{"compound": "RbNa2MoF6", "space_group": "Pnnm", "method": "r2SCAN+U", "calculated Eg (direct) [eV]": 3.90}
{"compound": "C4H12N2O8P2Zn2", "space_group": "P-1", "method": "r2SCAN+rVV10", "minimum N–H interatomic distance [Å]": 1.03, "minimum H–C interatomic distance [Å]": 1.09, "minimum P–O interatomic distance [Å]": 1.52, "minimum Zn–O interatomic distance [Å]": 1.90}
{"compound": "Ir4RuCo", "space_group": "Cmc2_1", "method": "r2SCAN", "plasma energy ħω_p [eV]": 3.90, "rms Fermi velocity ⟨v_F²⟩^(1/2) [×10⁵ m/s]": 3.05, "λ × ρ0 [×10⁻¹⁶ Ω m²]": 10.8, "ωp,min [eV]": 3.17, "maximum Drude plasma frequency [eV]": 4.25, "resistivity–mean free path product along the best axis [×10⁻¹⁶ Ω m²]": 9.35}
{"compound": "In2ZnTi5", "space_group": "I4/mmm", "method": "r2SCAN", "volume per atom [A^3/atom]": 17.8}
{"compound": "AmCuRaS3", "space_group": "Cmcm", "method": "r2SCAN", "Fermi-level DOS projected onto Ra 6d orbitals (per eV per Ra atom)": 0.047, "Fermi-level DOS projected onto Cu 3d orbitals (per eV per Cu atom)": 0.10, "Fermi-level DOS projected onto Am 6d orbitals (per eV per Am atom)": 0.055, "Fermi-level DOS projected onto Am 5f orbitals (per eV per Am atom)": 1.83, "Fermi-level DOS projected onto S 3p orbitals (per eV per S atom)": 0.18}
{"compound": "Sr2Ir5B4", "space_group": "Fmmm", "method": "r2SCAN", "minimum Ir–B interatomic distance [Å]": 2.14, "minimum Sr–B interatomic distance [Å]": 3.05}
{"compound": "AuNi3As8", "space_group": "R-3", "method": "r2SCAN", "elastic constant C15 [GPa]": -3.0}
{"compound": "CuLi2NaBr4", "space_group": "I-42m", "method": "r2SCAN+rVV10", "in-plane electron effective mass m*ab [m0]": 0.37, "electron effective mass along [001] [m0]": 0.36}
{"compound": "C18H22I2N2O7", "space_group": "C2", "method": "r2SCAN+rVV10", "average Bader volume per C atom [Å^3]": 9.4, "average Bader volume per H atom [Å^3]": 4.6, "average Bader volume per O atom [Å^3]": 17.0, "average Bader volume per N atom [Å^3]": 12.3, "average Bader volume per I atom [Å^3]": 45.7}
{"compound": "AgCm2Cl8", "space_group": "C2/m", "method": "HSE06", "calculated Eg (direct) [eV]": 1.63}
{"compound": "FeCrW", "space_group": "Imma", "method": "r2SCAN", "calculated energy gap including spin-orbit interaction [eV]": 0.00}
{"compound": "CoNi", "space_group": "Cm", "method": "r2SCAN", "density of states at the Fermi energy [per eV per atom]": 0.83}
{"compound": "NiAs-type manganese monotelluride", "method": "r2SCAN", "average Bader volume per Mn atom [Å^3]": 13.7, "average Bader volume per Te atom [Å^3]": 35.3}
{"compound": "CuRuGd", "space_group": "Imma", "method": "r2SCAN", "density of states at the Fermi energy [per eV per atom]": 0.65}
{"compound": "CsMgPuS3", "space_group": "Cmcm", "method": "r2SCAN+rVV10 shifted to the HSE06 gap", "refractive index n (λ → ∞)": 2.00, "electronic contribution to the dielectric constant": 4.00, "refractive index at 589 nm": 2.06, "optical anisotropy Δn in the long-wavelength limit": 0.136, "optical anisotropy Δn (589 nm)": 0.160, "Abbe coefficient": 24}
{"compound": "Al3ZnTi12", "space_group": "P4/mmm", "method": "r2SCAN", "average Bader volume per Ti atom [Å^3]": 14.6, "average Bader volume per Zn atom [Å^3]": 21.7, "average Bader volume per Al atom [Å^3]": 22.3}
{"compound": "ZrInBi2", "space_group": "P4/mmm", "method": "r2SCAN+rVV10", "450 nm reflectance [%]": 50, "550 nm reflectance [%]": 58, "633 nm reflectance [%]": 64, "650 nm reflectance [%]": 64}
{"compound": "Ga3Cu2Sc", "space_group": "Immm", "method": "r2SCAN", "occupation n_3d per Sc atom": 1.9, "EF-referenced center of mass of the occupied Sc 3d partial DOS [eV]": -2.17, "occupation n_3d per Cu atom": 9.7, "EF-referenced center of mass of the occupied Cu 3d partial DOS [eV]": -3.68, "occupation n_4s per Ga atom": 1.2, "EF-referenced center of mass of the occupied Ga 4s partial DOS [eV]": -6.65}
{"compound": "Pu2CeCa3N6", "space_group": "C2/m", "method": "r2SCAN", "average Bader volume per Ca atom [Å^3]": 12.5, "average Bader volume per Ce atom [Å^3]": 16.6, "average Bader volume per Pu atom [Å^3]": 16.9, "average Bader volume per N atom [Å^3]": 16.0}
{"compound": "NaPmS2", "space_group": "R-3m", "method": "r2SCAN", "magnitude of the S quadrupole coupling constant [MHz]": 0.074, "maximum sulfur nuclear quadrupole resonance (NQR) frequency [MHz]": 0.037}
{"compound": "GaAg3", "space_group": "Imm2", "method": "r2SCAN", "elastic constant C44 [GPa]": 15.7, "elastic constant C55 [GPa]": 29.7, "elastic constant C66 [GPa]": 32.2}
{"compound": "KEuBr3", "space_group": "Cmcm", "method": "r2SCAN+rVV10", "Br 4p-band center vs. VBM (occupied states) [eV]": -4.59}
{"compound": "Ir2Rh4Ti7B8", "space_group": "Pm", "system": "193Ir Mössbauer spectrum", "method": "r2SCAN", "mean isomer shift δ with respect to metallic iridium [mm/s]": 0.74}
{"compound": "Fe3HfB2", "space_group": "P6/mmm", "method": "r2SCAN", "spectral width of the hyperbolic regime [eV]": 0.00, "mean interband ε″ (800–2500 nm)": 32}